Computed values

At the r2SCAN with independent particles and G0W0's gap, at long wavelengths level, orthorhombic Ga3AlN4 (Pmn21) (gap: G0W0, wavelength: 589, thickness: 500) shows a long-wavelength refractive index (IPA) of 2.13 and an independent-particle birefringence Δn in the long-wavelength limit of 0.024.